Simulation summary

| Formula | System | Theory | Remark | Incorporation energy E_inc, negative for favourable incorporation [eV] |
|---|---|---|---|---|
| clean (110) surface of GaAs | reaction Be (adatom) + Ga (top layer) → Be (top layer) + Ga (adatom) (incorporation of an adatom), 1.35 nm² cell | r²SCAN+rVV10 | not checked against measurements | -1.12 |
| clean InP(110) | reaction Bi (adatom) + P (top layer) → Bi (top layer) + P (adatom) (incorporation of an adatom), 1.47 nm² cell | RPBE//r²SCAN+rVV10 | not checked against measurements | 0.49 |